Relaxed structures from a DFT study of the P vacancy at the In core of the 30° Shockley partial in InP (F-43m)

They can include metastable forms and reference structures, such as a clean host or a free molecule. Learned potentials proposed many of the starting structures, and made any amorphous part.

The defect in the dipole's cell (In288P287, charge +2, net moment 1 μB), relaxed in r2SCAN:
575
Lattice="22.3452 -20.4671 0.9988 21.172 20.4671 -0.9253 0 0 16.707" pbc="T T T"
P 13.003 9.795 -0.359
In 29.916 10.645 -0.392
In 12.995 7.215 -0.315
In 27.545 7.246 -0.279
P 27.517 9.794 -0.282
In 15.432 10.635 -0.258
P 17.901 6.389 -0.21
P 25.15 6.38 -0.199
In 20.318 7.23 -0.183
P 20.288 9.785 -0.205
In 22.701 10.632 -0.212
P 15.457 13.204 -0.237
P 22.701 13.188 -0.179
In 17.886 14.044 -0.178
In 25.107 14.037 -0.219
P 22.827 2.972 -0.086
In 17.977 3.837 -0.136
In 25.225 3.827 -0.117
P 17.948 16.607 -0.099
P 25.129 16.592 -0.137
In 20.377 17.471 -0.083
P 13.533 -0.476 0.145
P 20.592 -0.42 0.076
P 28.007 -0.378 0.143
In 15.875 0.443 0.052
In 23.005 0.423 0.083
P 18.32 -3.818 0.217
P 25.613 -3.81 0.249
In 20.729 -2.972 0.199
In 30.433 0.579 0.221
In 13.559 -3.031 0.289
In 28.025 -2.942 0.305
P 30.52 -7.228 0.443
In 11.183 -6.559 0.46
P 11.233 -4.045 0.48
P 8.745 -7.282 0.587
In 32.91 -6.28 0.601
P 32.88 -3.641 0.605
In 6.348 -3.006 0.719
In 35.366 -2.914 0.854
P 6.384 -0.442 0.855
In 4.048 0.469 0.967
P 42.898 -0.432 1.057
P 35.392 -0.344 1.139
In 40.5 0.433 1.106
P 4.4 3.004 1.225
In 6.856 3.832 1.298
In 35.944 3.919 1.435
P 6.918 6.39 1.427
P 35.969 6.461 1.502
P 9.973 -0.634 1.622
P 33.525 3.175 1.635
In 9.357 7.201 1.636
P 11.895 2.921 1.725
In 31.137 7.336 1.654
P 31.134 9.868 1.694
In 11.788 10.676 1.709
In 33.046 0.667 1.817
In 28.824 3.874 1.849
P 14.246 6.382 1.787
P 28.766 6.42 1.803
P 16.654 9.789 1.836
In 26.315 10.631 1.823
In 14.307 3.824 1.861
P 21.531 6.382 1.913
In 16.671 7.229 1.866
In 23.94 7.231 1.891
P 23.908 9.786 1.874
In 19.075 10.634 1.881
P 19.09 13.194 1.909
P 26.308 13.186 1.857
In 21.507 14.046 1.918
P 19.196 2.98 1.974
P 26.45 2.972 1.969
In 21.606 3.828 1.988
P 21.56 16.605 1.999
In 23.974 17.47 1.975
In 12.247 0.409 2.146
P 19.514 -17.479 2.239
In 21.929 -16.612 2.211
P 16.975 -0.419 2.202
P 24.273 -0.422 2.174
In 19.38 0.433 2.163
In 26.688 0.423 2.183
P 21.999 -14.055 2.311
In 24.419 -13.204 2.332
P 21.965 -3.82 2.292
In 17.119 -2.972 2.308
In 24.379 -2.976 2.326
In 17.207 -13.172 2.358
P 17.209 -10.622 2.401
P 24.446 -10.642 2.375
In 19.621 -9.777 2.365
In 26.867 -9.801 2.436
P 19.602 -7.222 2.359
P 26.864 -7.233 2.422
In 14.764 -6.39 2.435
In 22.015 -6.377 2.357
P 14.723 -3.836 2.405
P 29.219 -3.827 2.44
In 12.383 -9.796 2.535
In 29.29 -6.407 2.518
In 9.965 -3.1 2.463
P 31.724 -10.685 2.597
P 12.366 -7.251 2.588
P 34.149 -7.2 2.68
In 7.538 -6.436 2.689
In 31.591 -2.927 2.742
In 36.588 -6.388 2.836
P 7.561 -3.885 2.757
In 7.814 0.429 2.79
P 36.634 -3.818 2.901
In 39.084 -2.996 2.986
P 2.949 -0.436 3.07
P 39.235 -0.433 3.15
In 0.559 0.438 3.111
In 36.841 0.444 3.179
P 8.132 2.927 3.372
P 37.091 2.992 3.485
In 30.534 0.213 3.63
In 34.776 7.289 3.613
In 32.314 4.041 3.717
P 10.582 6.304 3.745
P 32.34 6.55 3.735
P 30.064 2.845 3.838
In 10.592 3.719 3.752
P 13.004 9.783 3.806
In 29.924 10.671 3.804
In 13 7.206 3.857
In 27.56 7.237 3.906
P 27.529 9.792 3.902
In 15.429 10.634 3.913
P 15.451 13.203 3.926
P 15.535 2.973 3.987
In 17.96 3.821 4.045
In 25.226 3.831 4.036
P 17.891 6.379 3.967
P 25.158 6.385 3.976
In 20.309 7.228 3.995
P 20.286 9.786 3.972
In 22.701 10.637 3.966
P 22.712 13.198 3.998
In 17.878 14.044 3.996
In 25.124 14.054 3.959
P 25.184 16.616 4.039
P 22.83 2.974 4.083
P 17.934 16.606 4.072
In 20.359 17.465 4.093
P 20.626 -0.427 4.238
In 23.024 0.426 4.236
P 23.118 -17.473 4.296
In 18.323 -16.606 4.335
In 25.544 -16.612 4.319
P 28.024 -0.41 4.257
In 15.678 0.428 4.25
P 25.621 -14.054 4.424
P 18.387 -14.049 4.432
In 20.8 -13.194 4.405
In 18.391 -6.383 4.449
P 18.338 -3.829 4.39
P 25.609 -3.821 4.438
In 20.741 -2.98 4.371
P 13.235 -0.431 4.371
In 28.048 -13.212 4.507
P 20.82 -10.635 4.451
P 28.087 -10.646 4.536
In 16.008 -9.784 4.501
In 23.236 -9.786 4.462
P 15.986 -7.236 4.506
P 23.231 -7.225 4.454
In 25.651 -6.383 4.505
In 13.484 -2.981 4.472
In 28.021 -2.959 4.518
P 13.607 -10.642 4.587
P 30.531 -7.227 4.628
In 30.514 -9.809 4.669
In 11.118 -6.349 4.651
P 11.063 -3.759 4.676
P 8.736 -7.248 4.774
In 32.946 -6.346 4.766
P 32.985 -3.74 4.772
In 6.432 -3.001 4.888
In 35.449 -2.95 5
P 6.718 -0.439 4.983
In 4.269 0.426 5.114
In 33.248 0.618 5.069
P 35.607 -0.393 5.244
P 42.837 -0.439 5.232
In 40.449 0.436 5.264
P 4.433 2.98 5.392
In 6.876 3.81 5.456
In 35.91 3.891 5.579
P 6.926 6.373 5.589
P 33.509 3.089 5.731
P 35.962 6.436 5.684
In 9.359 7.191 5.804
P 11.845 2.886 5.933
In 31.129 7.3 5.853
P 31.129 9.838 5.879
In 11.796 10.644 5.883
In 28.85 3.726 5.958
In 14.279 3.792 6.05
P 28.782 6.311 5.95
P 14.231 6.358 5.968
In 16.658 7.218 6.042
P 16.645 9.782 6.01
In 26.31 10.624 5.996
P 26.299 13.177 6.039
P 19.201 2.978 6.146
P 26.436 2.961 6.125
P 21.53 6.38 6.087
In 23.939 7.224 6.063
P 23.903 9.78 6.05
In 19.067 10.631 6.057
P 19.085 13.194 6.083
In 21.503 14.048 6.09
In 23.974 17.479 6.135
In 21.609 3.826 6.158
P 21.559 16.608 6.167
P 16.991 -0.43 6.299
P 24.248 -0.438 6.329
In 19.39 0.429 6.296
In 26.657 0.424 6.289
P 19.501 -17.479 6.41
In 21.917 -16.609 6.388
P 21.996 -14.052 6.487
In 17.197 -13.186 6.532
In 24.414 -13.192 6.509
In 19.613 -9.787 6.544
P 19.591 -7.231 6.542
In 22.004 -6.388 6.536
P 14.721 -3.851 6.531
P 21.946 -3.831 6.475
In 17.114 -2.982 6.464
In 24.357 -2.991 6.5
P 17.202 -10.634 6.585
P 24.453 -10.632 6.552
In 26.878 -9.784 6.617
P 26.897 -7.215 6.6
In 14.764 -6.405 6.592
P 29.36 -3.758 6.618
In 12.114 0.402 6.567
In 12.375 -9.817 6.668
P 12.364 -7.27 6.676
In 29.321 -6.342 6.699
P 31.726 -10.699 6.769
P 34.164 -7.246 6.862
In 7.528 -6.449 6.886
In 9.929 -3.098 6.906
In 31.824 -2.924 6.905
In 36.594 -6.412 7.014
P 7.529 -3.902 6.981
P 36.653 -3.845 7.085
In 39.092 -3 7.171
P 2.965 -0.424 7.164
P 32.152 -0.383 7.161
In 0.562 0.436 7.235
In 7.675 0.443 7.217
P 39.255 -0.439 7.343
In 36.863 0.439 7.36
P 8.086 2.961 7.574
P 37.075 2.984 7.644
P 9.933 -0.625 7.734
In 34.756 7.293 7.781
In 10.559 3.736 7.949
In 32.339 3.904 7.864
P 10.572 6.315 7.925
P 32.353 6.447 7.904
In 12.997 7.201 8.037
In 27.565 7.189 8.045
P 13.005 9.775 7.992
In 29.911 10.634 7.985
P 29.992 2.959 8.118
P 17.895 6.391 8.144
P 25.154 6.365 8.147
P 27.522 9.75 8.062
P 20.28 9.787 8.149
In 15.43 10.628 8.094
In 22.694 10.631 8.141
P 15.457 13.197 8.112
In 25.1 14.038 8.134
P 15.563 2.977 8.162
In 17.976 3.837 8.217
In 25.226 3.813 8.217
In 20.314 7.23 8.171
P 22.692 13.189 8.175
In 17.883 14.046 8.176
P 25.122 16.594 8.217
P 22.826 2.964 8.256
P 17.947 16.609 8.258
In 20.375 17.472 8.273
P 27.773 -0.474 8.434
P 20.585 -0.427 8.415
In 15.876 0.443 8.407
In 22.999 0.414 8.403
P 23.119 -17.477 8.464
In 18.311 -16.618 8.508
In 25.548 -16.619 8.478
In 20.717 -2.98 8.548
P 13.534 -0.478 8.5
In 30.116 0.418 8.47
P 18.381 -14.063 8.607
P 25.62 -14.062 8.59
In 20.793 -13.205 8.582
P 20.815 -10.648 8.627
In 23.229 -9.8 8.638
P 23.219 -7.243 8.627
In 18.371 -6.383 8.626
P 18.31 -3.826 8.568
P 25.591 -3.849 8.598
In 13.556 -3.033 8.644
In 28.05 -13.233 8.672
P 28.083 -10.667 8.71
In 15.987 -9.787 8.677
P 15.962 -7.233 8.686
In 25.636 -6.405 8.671
In 28.013 -3.021 8.657
P 13.575 -10.625 8.763
In 30.508 -9.829 8.839
P 30.527 -7.254 8.802
In 11.179 -6.565 8.818
P 11.231 -4.049 8.836
P 8.741 -7.291 8.952
In 32.959 -6.433 8.961
P 33.027 -3.873 8.97
In 6.342 -3.006 9.074
In 35.462 -3.03 9.2
P 6.377 -0.443 9.21
In 4.037 0.465 9.322
P 42.89 -0.431 9.41
In 33.407 0.448 9.36
In 40.486 0.428 9.448
P 35.731 -0.477 9.47
P 4.394 2.999 9.58
In 6.85 3.825 9.652
In 35.906 3.874 9.742
P 6.912 6.381 9.78
P 35.955 6.419 9.843
P 33.532 2.968 9.896
P 9.972 -0.634 9.978
In 9.352 7.187 9.99
In 31.156 7.267 10.014
P 11.895 2.919 10.08
P 14.243 6.383 10.148
P 31.14 9.813 10.053
In 11.797 10.62 10.079
In 14.307 3.823 10.218
In 28.794 3.847 10.191
P 28.765 6.395 10.154
In 16.668 7.229 10.223
In 23.942 7.221 10.237
P 16.647 9.791 10.196
P 23.906 9.777 10.222
In 19.07 10.635 10.237
In 26.314 10.62 10.156
P 26.306 13.177 10.201
P 19.199 2.975 10.326
P 26.421 2.963 10.323
In 21.611 3.819 10.338
P 21.532 6.375 10.262
P 19.082 13.196 10.268
In 21.5 14.048 10.274
In 23.967 17.471 10.332
P 21.551 16.608 10.359
P 24.199 -0.447 10.521
In 12.247 0.408 10.501
In 19.391 0.428 10.516
In 26.586 0.417 10.517
P 19.498 -17.483 10.585
In 21.917 -16.621 10.562
P 21.942 -3.837 10.641
P 16.982 -0.422 10.555
P 31.386 -0.44 10.633
P 21.992 -14.064 10.662
In 17.191 -13.197 10.703
In 24.412 -13.215 10.684
P 24.438 -10.656 10.728
In 19.607 -9.793 10.715
P 19.586 -7.238 10.71
In 21.998 -6.393 10.706
In 17.116 -2.976 10.662
In 24.356 -2.999 10.667
P 17.196 -10.644 10.751
In 26.86 -9.817 10.79
P 26.857 -7.256 10.772
In 14.759 -6.4 10.788
P 29.247 -3.857 10.784
P 14.72 -3.844 10.758
In 9.963 -3.101 10.818
P 31.721 -10.704 10.95
In 12.377 -9.815 10.886
P 12.363 -7.268 10.941
In 29.279 -6.419 10.867
In 31.657 -2.974 10.916
In 7.533 -6.435 11.045
P 34.175 -7.278 11.065
P 7.558 -3.884 11.111
In 7.812 0.428 11.144
In 36.6 -6.433 11.208
P 36.663 -3.866 11.297
In 39.095 -3.006 11.358
P 2.935 -0.435 11.428
P 39.271 -0.442 11.534
In 0.541 0.435 11.472
In 36.905 0.481 11.565
P 8.131 2.926 11.726
P 37.074 3.019 11.831
In 32.351 3.86 12.007
In 34.773 7.26 11.953
In 10.592 3.718 12.107
P 10.581 6.303 12.102
P 32.372 6.408 12.074
In 29.929 10.662 12.145
In 12.999 7.202 12.226
In 27.547 7.256 12.239
P 13.003 9.779 12.194
P 27.526 9.805 12.243
P 15.538 2.972 12.342
P 29.99 2.997 12.298
P 17.893 6.376 12.321
P 25.155 6.38 12.329
In 20.312 7.223 12.346
P 20.287 9.783 12.323
In 15.429 10.628 12.282
In 22.701 10.634 12.315
P 15.45 13.197 12.314
P 22.712 13.195 12.348
In 25.123 14.05 12.305
P 22.827 2.968 12.441
In 17.965 3.818 12.399
In 25.22 3.826 12.407
In 17.876 14.041 12.362
P 25.184 16.614 12.389
P 17.929 16.605 12.452
In 20.355 17.465 12.46
P 27.789 -0.454 12.639
P 20.628 -0.432 12.603
In 15.685 0.427 12.604
In 23.029 0.421 12.617
In 30.138 0.471 12.634
P 23.108 -17.476 12.651
In 18.321 -16.608 12.686
In 25.536 -16.617 12.673
P 18.335 -3.835 12.744
In 20.738 -2.985 12.726
P 13.24 -0.431 12.724
P 18.382 -14.053 12.784
P 25.615 -14.061 12.778
In 20.795 -13.2 12.756
P 20.811 -10.643 12.803
In 23.226 -9.798 12.812
P 23.211 -7.24 12.804
In 18.386 -6.39 12.802
In 25.629 -6.404 12.845
P 25.577 -3.845 12.779
In 13.486 -2.982 12.825
In 27.993 -3.006 12.834
In 28.043 -13.221 12.86
P 13.601 -10.667 12.937
P 28.081 -10.657 12.89
In 16.002 -9.798 12.852
P 15.982 -7.247 12.858
In 30.509 -9.821 13.017
P 30.521 -7.245 12.977
In 11.119 -6.352 13.001
P 11.065 -3.762 13.027
P 32.957 -3.775 13.049
P 8.738 -7.255 13.122
In 32.939 -6.364 13.103
In 6.429 -2.998 13.24
P 6.716 -0.437 13.336
In 35.411 -3.017 13.365
In 4.267 0.428 13.466
P 35.699 -0.448 13.645
P 42.829 -0.439 13.608
In 40.439 0.436 13.658
P 4.433 2.982 13.745
In 6.877 3.813 13.81
P 6.927 6.377 13.944
In 35.963 3.929 13.958
P 35.975 6.464 14.042
In 33.541 0.667 14.14
P 33.544 3.156 14.16
In 9.36 7.198 14.159
In 31.155 7.282 14.164
P 31.142 9.826 14.212
P 11.846 2.887 14.287
P 14.235 6.357 14.33
P 28.76 6.432 14.324
In 26.309 10.632 14.343
In 11.783 10.683 14.256
In 14.281 3.791 14.406
In 28.79 3.892 14.366
P 21.532 6.378 14.44
In 16.662 7.214 14.398
In 23.94 7.227 14.418
P 16.651 9.777 14.372
P 23.904 9.781 14.401
In 19.073 10.627 14.411
P 19.092 13.189 14.441
P 26.3 13.183 14.387
In 21.509 14.044 14.444
P 19.203 2.977 14.502
P 26.432 2.974 14.505
In 21.611 3.825 14.519
P 21.567 16.604 14.523
In 23.98 17.477 14.488
In 21.912 -16.613 14.745
P 16.996 -0.43 14.655
P 24.257 -0.424 14.733
P 31.393 -0.413 14.747
In 19.394 0.428 14.659
P 19.492 -17.478 14.77
P 21.989 -14.056 14.841
P 21.952 -3.825 14.83
In 17.119 -2.982 14.819
In 26.669 0.433 14.755
In 17.213 -13.173 14.888
In 24.407 -13.2 14.863
P 17.207 -10.624 14.94
P 24.44 -10.642 14.905
In 19.618 -9.78 14.898
P 19.594 -7.225 14.897
P 26.86 -7.24 14.948
In 14.768 -6.403 14.944
In 22.007 -6.382 14.89
P 14.724 -3.849 14.884
In 24.362 -2.98 14.854
In 12.115 0.403 14.919
In 12.381 -9.813 15.014
In 26.863 -9.804 14.969
P 12.368 -7.268 15.027
In 29.278 -6.395 15.04
P 29.251 -3.827 14.956
P 31.724 -10.69 15.125
In 31.667 -2.968 15.086
P 34.134 -7.191 15.242
In 7.53 -6.445 15.23
P 7.531 -3.899 15.33
In 9.931 -3.096 15.256
In 36.578 -6.394 15.391
P 36.604 -3.821 15.487
In 39.061 -3.003 15.542
P 2.972 -0.425 15.52
In 0.573 0.438 15.595
In 7.678 0.446 15.568
P 39.216 -0.439 15.745
In 36.834 0.465 15.832
P 8.088 2.965 15.927
P 37.084 3.008 16.033
P 9.934 -0.624 16.085
In 34.781 7.329 16.143
In 10.562 3.741 16.302
In 32.324 4.01 16.282
P 10.574 6.322 16.279
P 32.366 6.531 16.261
P 29.997 3.059 16.444
P 15.565 2.975 16.515
P 23.124 -17.474 16.818
In 25.552 -16.614 16.832
In 18.329 -16.606 16.876
P 25.624 -14.056 16.944
In 20.801 -13.194 16.938
P 18.388 -14.05 16.967
In 28.055 -13.224 17.027
P 20.823 -10.636 16.982
In 16 -9.769 17.033
In 23.238 -9.785 16.992
P 15.971 -7.217 17.041
P 23.232 -7.224 16.982
In 18.381 -6.373 16.982
In 25.65 -6.375 17.024
P 28.088 -10.655 17.064
P 13.586 -10.594 17.117
In 30.514 -9.811 17.194
